First-principles data

HSE06 predicts that BaAu2SiS3Se [C2, monoclinic] (ordered C2 structure with 40% unlike-atom pairs) has an energy relative to the P1 order with 50% unlike pairs of -0.667 meV/atom.
r2SCAN predicts that KFeSe2 [C2/c, monoclinic] has a shortest distance from K to its first shell of neighbours of 3.421 Å and a longest distance from K to its first shell of neighbours of 3.581 Å.